Formula & Space group & System & Functional & Remark & Result \\
\hline
Ga₂Ni₂CoGe & Amm2 & - & r2SCAN meta-GGA & - & bulk modulus 157 GPa \\
Pt₂BaB₂ & I4/mmm & - & DFT-LDA & - & E_f -0.36 eV per atom \\
γ-NaAsSe₂ & Pc & - & r²SCAN+rVV10 & - & bulk modulus 21 GPa \\
AlIn₂AsSe₃ & P222₁ & - & r²SCAN+rVV10 & - & bulk modulus 40 GPa \\
Ti₆O₁₁ & P1 & - & HSE06, on the structure from r²SCAN+U & - & optical dielectric constant 6.63 \\
UInBa₂S₆ & P2₁/c & - & r2SCAN meta-GGA & - & shear modulus G 23 GPa; elastic modulus 60 GPa \\
ScSbTe & P4/nmm & - & r2SCAN meta-GGA & - & E_f -0.97 eV per atom \\
Bi₇Ni₄Mg₃Lu₄Li₃ & R3 & - & r2SCAN meta-GGA & - & total magnetic moment per atom 0.00 μ_B/atom \\
ZnCdSi₂As₄ & I4̄ & - & r²SCANh & - & E_f -0.25 eV per atom \\
ordered Hg₀.₇₅Zn₀.₂₅S & Pmn2₁ & - & AMSET without the carriers' screening of phonons (r²SCAN's bands fitted to HSE06's, with spin-orbit coupling) & - & fraction of hole scattering due to polar phonons in the pure crystal at 600 K 93 %; AMSET peak σS² along the most favorable axis divided by σS² along the least favorable axis at equal p-type doping and 600 K 1.4; p-type PF_max (AMSET, best axis, 600 K) 12.3 μW/(cm K²); p-type conductivity at p = 10¹⁹ cm⁻³ and 600 K (AMSET) 9 S/cm; μ_p from AMSET at 600 K and 10¹⁹ holes/cm³ 6 cm²/Vs \\
BiNaSe₂ & R3̄m & - & G0W0@r²SCAN (with r²SCAN's spin-orbit coupling added) & - & computed lowest direct G₀W₀ quasiparticle gap including SOC 1.40 eV; computed minimum direct gap minus fundamental gap from G0W0 with spin-orbit coupling 0.14 eV \\
RhInTeO₆ (101) surface & P4₂nm & - & r2SCAN meta-GGA & may be polar & γ_surf 1.50 J/m2 \\
PbTc₄Mo₃Zr₂ & P4/mmm & - & DFT (PBEsol) & - & E_f -0.08 eV per atom \\
Zn₄B₆O₁₂S & I4̄3m & - & Boltzmann equation in r²SCAN & - & mean phonon Γ/ω at room temperature (r2SCAN BTE) 0.92 % \\
NiGe₂SiO₇ & P1 & - & DFT (PBEsol) & - & maximum local moment m_max 1.55 μ_B; μ_0M_s 0.00 T; energetic preference for ferromagnetism over the lowest-lying alternative ordering -2 meV per magnetic atom \\
AlHg₂KTe₄ & I222 & - & r2SCAN meta-GGA & - & r2SCAN phonon thermal conductivity in the a direction at room temperature from Boltzmann transport theory 0.23 W/(m·K); κ_lat,b (300 K, BTE, r2SCAN) 0.64 W/(m·K); κ_L along c at room temperature (r2SCAN-BTE) 0.19 W/(m·K); cutoff MFP giving half of the total lattice thermal conductivity at room temperature by the BTE with the r2SCAN meta-GGA 8.8 nm; mean κ_lat at room temperature with no phonon–isotope scattering (r2SCAN phonon BTE) 0.35 W/(m·K); relative weight of four-phonon processes in the scattering of heat-conducting phonons at room temperature (r2SCAN Boltzmann transport) 27.0 % \\
SrB6O4N4 & C2/c & temperature: 300, mass of: Sr, mass: 137.3 & Boltzmann equation in r²SCAN, with Sr's mass set to 137.3 & - & average lattice thermal conductivity at room temperature (BTE, r2SCAN) with the atomic mass of one element changed 9.05 W/(m·K); largest principal value of the r2SCAN BTE lattice thermal conductivity tensor at room temperature with the mass of one element artificially altered 18.77 W/(m·K); r2SCAN BTE phonon thermal conductivity κ_ph in the direction of poorest heat conduction at room temperature, with one element assigned a different mass 2.59 W/(m·K); lattice thermal conductivity anisotropy κ_max/κ_min at room temperature with one element's mass changed (BTE, r2SCAN) 7.24; κ_lat (avg., isotopically pure, 300 K, r2SCAN-BTE, mass of one element modified) 11.19 W/(m·K); mean fractional linewidth ⟨Γ/ω⟩ at room temperature from the phonon BTE (r2SCAN, one element assigned a different mass) 1.72 % \\
Cu₃TiSi & P4/nmm & - & r2SCAN meta-GGA & - & E_f -0.32 eV per atom \\
Al₂MgSiP₄ & I4̄2m & temperature: 300 & HSE06 hybrid DFT & - & BTE-predicted c-direction phonon thermal conductivity κ_ph at room temperature in HSE06 42.98 W/(m·K) \\
Al₂BeGeN₄ & Pmn2₁ & temperature: 300 & Boltzmann equation in PET-MAD, on a structure that the potential relaxed and DFT didn't & - & off-diagonal share of the lattice thermal conductivity at room temperature in an MLIP-based BTE calculation 0.25 %; four-phonon scattering rate normalized to the total rate for heat-carrying phonons at room temperature (BTE with MLP force constants) 1.4 %; cutoff MFP giving half of the total lattice thermal conductivity at room temperature by the BTE with a machine-learned force field 234.4 nm; lattice thermal conductivity κ_a at room temperature (Boltzmann transport, ML potential) 75.64 W/(m·K); MLIP-based phonon thermal conductivity in the b direction at room temperature from Boltzmann transport theory 73.81 W/(m·K); lattice contribution to the c-axis thermal conductivity at room temperature from Boltzmann transport theory with a machine learning potential (MLP) 64.61 W/(m·K) \\
MoLuC₂ & P6₃/mmc & - & DFT (PBEsol) & - & mean atomic volume 11.6 Å³/atom \\
AuGaTe2 & Ibam & - & r2SCAN meta-GGA & - & E_f -0.30 eV per atom \\
AuNa₂P & Cmcm & temperature: 600, bands: hse06, doping: 19 & Boltzmann transport with scattering in proportion to the density of states (r²SCAN's bands fitted to HSE06's, with spin-orbit coupling) & - & Seebeck coefficient at 600 K and an electron concentration of 10¹⁹ cm⁻³ (scattering rate proportional to the DOS) -207 μV K⁻¹; Seebeck coefficient at 600 K and a hole concentration of 10¹⁹ cm⁻³ (scattering rate proportional to the DOS) 270 μV K⁻¹ \\
TiFe₂Si & Fm3̄m & temperature: 300 & r2SCAN meta-GGA & - & r2SCAN Boltzmann-transport lattice thermal conductivity κ_l along the best-conducting direction at room temperature 78.60 W/(m·K); mean κ_lat at room temperature with no phonon–isotope scattering (r2SCAN phonon BTE) 99.15 W/(m·K); relative weight of four-phonon processes in the scattering of heat-conducting phonons at room temperature (r2SCAN Boltzmann transport) 7.0 %; cutoff MFP giving half of the total lattice thermal conductivity at room temperature by the BTE with the r2SCAN meta-GGA 55.5 nm; r2SCAN phonon thermal conductivity in the a direction at room temperature from Boltzmann transport theory 78.60 W/(m·K); κ_lat,b (300 K, BTE, r2SCAN) 78.60 W/(m·K) \\